compound & space group & system & method & computed band-gap energy [eV] \\
\hline
NiPtBa$_6$(10-10) surface & P-31c, trigonal & 13.2 Å film & DFT-r2SCAN & 0.00 \\